First-principles data

r2SCAN+rVV10 with HSE06 band edges predicts that I-42d CdSiAs2(101) on Pn-3m Cu2O(110) has a valence band step from the substrate to the film of 0.353 eV and a conduction band step from the substrate to the film of -0.145 eV.
HSE06 with r2SCAN's spin-orbit shift predicts that PtSeS on PtS2 has a calculated band gap of the bottom layer of 2.62 eV and a calculated band gap of the top layer of 2.11 eV.